With rev-vdW-DF2, we obtain for Ga2Mg2Se3Te2 (P-3m1) a crystal density of 4.788 g/cm^3, an average nearest-neighbor distance of 2.548 angstrom, a lattice constant a of 4.065 angstrom, a c of 16.48 angstrom and an average distance from the Ga site to its first coordination shell of 2.346 angstrom.
Calculations on zinc-blende mercury(II) sulfide with PBEsol yield a crystal density of 7.616 g/cm^3, an average nearest-neighbor distance of 2.544 angstrom, a lattice constant a of 5.876 angstrom and an average distance from the S site to its 4 nearest neighbors of 2.544 angstrom. In experiments on it, the density is 7.73 g/cm³ (cubic, black, 293 K) and a = 5.85 Å (zincblende, 300 K).
With PBEsol, we obtain for CsRbSb2F8 (C2) a crystal density of 4.144 g/cm^3, an average nearest-neighbor distance of 2.168 angstrom, a lattice constant a of 13.53 angstrom, a lattice constant b of 4.776 angstrom, a cell angle beta (conventional cell) of 103.7 deg and an average distance from the Sb site to its 4 nearest neighbors of 2.033 angstrom.
With HSE06, we obtain for ordered Cd0.25Zn0.75S (P-4m2) a crystal density of 4.268 g/cm^3, an average nearest-neighbor distance of 2.379 angstrom, a lattice constant a of 3.903 angstrom, a c of 11.15 angstrom and an average distance from the S site to its 4 nearest neighbors of 2.400 angstrom.
With r2SCAN, we obtain for MgPo (F-43m) a crystal density of 5.253 g/cm^3, an average nearest-neighbor distance of 2.882 angstrom, a lattice constant a of 6.657 angstrom and an average distance from the Mg site to its 4 nearest neighbors of 2.882 angstrom. Measurements on MgPo (NiAs type, P63/mmc) find a density of 6.7 g/cm³ (calculated from lattice parameters).
With r2SCAN, we obtain for B2 nickel monoaluminide (uniaxial [110] strain of -2%) a crystal density of 6.119 g/cm^3, an average nearest-neighbor distance of 2.457 angstrom, a smallest first-neighbour distance of aluminum of 2.457 angstrom, a d_max from Al to its first coordination shell of 2.487 angstrom and a ⟨ε_⊥⟩ of 0.556 %. Experiment gives unstrained NiAl (Pm-3m) a density of 5.86 g/cm³.
Calculations on Bi2Cd4O (I4/mmm) with r2SCAN yield a crystal density of 8.788 g/cm^3, an average nearest-neighbor distance of 2.503 angstrom, a lattice constant a of 4.782 angstrom, a c of 14.60 angstrom and an average distance from the Cd site to its first coordination shell of 2.365 angstrom.
Calculations on NiSiP (F-43m) with r2SCAN yield a crystal density of 4.782 g/cm^3, an average nearest-neighbor distance of 2.368 angstrom, a lattice constant a of 5.469 angstrom and an average distance from the Si site to its 4 nearest neighbors of 2.368 angstrom.
Calculations on Al3PAsSb (Cm) with r2SCAN yield a crystal density of 3.541 g/cm^3, an average nearest-neighbor distance of 2.445 angstrom, a lattice constant a of 21.21 angstrom, a lattice constant b of 4.084 angstrom, a c of 7.085 angstrom and a cell angle beta (conventional cell) of 109.4 deg.
Calculations on Zn7Zr (Fm-3m) with r2SCAN yield a crystal density of 7.166 g/cm^3, an average nearest-neighbor distance of 2.822 angstrom, a lattice constant a of 7.983 angstrom and an average distance from the Zn site to its 12 nearest neighbors of 2.822 angstrom.
Calculations on ordered In0.5Al0.5Sb (Cmmm) with PBEsol yield a crystal density of 6.203 g/cm^3, an average nearest-neighbor distance of 2.838 angstrom, a lattice constant a of 5.944 angstrom, a lattice constant b of 8.497 angstrom, a c of 4.084 angstrom and an average distance from the Al site to its 6 nearest neighbors of 2.853 angstrom.
With r2SCAN, we obtain for MoB4 (P63/mmc) a crystal density of 5.619 g/cm^3, an average nearest-neighbor distance of 1.820 angstrom, a lattice constant a of 2.945 angstrom, a c of 10.95 angstrom and an average distance from the Mo site to its 8 nearest neighbors of 2.271 angstrom. In experiments on it, the density is 6.176 g/cm³.
Calculations on PtHf (P21/m) with r2SCAN yield a crystal density of 16.63 g/cm^3, an average nearest-neighbor distance of 2.738 angstrom, a lattice constant a of 3.383 angstrom, a lattice constant b of 4.274 angstrom, a c of 5.431 angstrom and a cell angle beta (conventional cell) of 108.1 deg.
With r2SCAN, we obtain for MgKPCl6 (P312) a crystal density of 2.076 g/cm^3, an average nearest-neighbor distance of 2.517 angstrom, a lattice constant a of 6.387 angstrom, a c of 6.953 angstrom and an average distance from the P site to its 6 nearest neighbors of 2.431 angstrom.
With r2SCAN, we obtain for Nb4C3N (Fmm2) a crystal density of 7.687 g/cm^3, an average nearest-neighbor distance of 2.249 angstrom, a lattice constant a of 5.723 angstrom, a lattice constant b of 6.066 angstrom, a c of 10.49 angstrom and an average nearest-neighbor distance around N (CN = 6) of 2.265 angstrom.
Calculations on VHf3C2N2 (P4mm) with r2SCAN yield a crystal density of 11.43 g/cm^3, an average nearest-neighbor distance of 2.177 angstrom, a lattice constant a of 3.213 angstrom, a c of 8.983 angstrom and an average distance from the V site to its 6 nearest neighbors of 2.235 angstrom.
With r2SCAN, we obtain for V2MgS5O (Cm) a crystal density of 2.750 g/cm^3, an average nearest-neighbor distance of 2.127 angstrom, a lattice constant a of 12.28 angstrom, a lattice constant b of 3.704 angstrom, a c of 8.298 angstrom and a cell angle beta (conventional cell) of 104.5 deg.
Calculations on VWTa2C4 (Amm2) with r2SCAN yield a crystal density of 12.48 g/cm^3, an average nearest-neighbor distance of 2.168 angstrom, a lattice constant a of 2.965 angstrom, a lattice constant b of 5.633 angstrom, a c of 10.27 angstrom and an average distance from the V site to its 6 nearest neighbors of 2.207 angstrom.
Calculations on BiSc4As2Te (Cmmm) with r2SCAN yield a crystal density of 5.904 g/cm^3, an average nearest-neighbor distance of 2.858 angstrom, a lattice constant a of 8.093 angstrom, a lattice constant b of 11.44 angstrom, a c of 4.047 angstrom and an average nearest-neighbor distance around Bi (CN = 6) of 2.856 angstrom.
Calculations on Ga3Ru2La (P6/mmm) with r2SCAN yield a crystal density of 8.516 g/cm^3, an average nearest-neighbor distance of 2.682 angstrom, a lattice constant a of 5.527 angstrom, a c of 4.055 angstrom and an average distance from the La site to its 18 nearest neighbors of 3.349 angstrom.
Calculations on Li2ScSb (P4/mmm) with PBEsol yield a crystal density of 3.852 g/cm^3, an average nearest-neighbor distance of 2.920 angstrom, a lattice constant a of 4.129 angstrom, a c of 4.566 angstrom and an average distance from the Li site to its 12 nearest neighbors of 3.025 angstrom.
Calculations on GaAsO3 (R3m) with HSE06 yield a crystal density of 5.095 g/cm^3, an average nearest-neighbor distance of 1.824 angstrom, a lattice constant a of 5.455 angstrom, a c of 7.308 angstrom and an average distance from the Ga site to its 6 nearest neighbors of 2.036 angstrom.
With r2SCAN, we obtain for Sn2RuCo3Mn2 (Fmmm) a crystal density of 9.331 g/cm^3, an average nearest-neighbor distance of 2.622 angstrom, a lattice constant a of 6.300 angstrom, a lattice constant b of 8.386 angstrom, a c of 8.424 angstrom and an average nearest-neighbor distance around Co (CN = 14) of 2.800 angstrom.
With r2SCAN, we obtain for Zn3CuTe4 (P-43m) ((110) biaxial strain, ε = +2%) a crystal density of 5.694 g/cm^3, an average nearest-neighbor distance of 2.603 angstrom, a smallest first-neighbour distance of tellurium of 2.573 angstrom, a d_max from Te to its first coordination shell of 2.660 angstrom and a (110) out-of-plane strain of -2.020 %.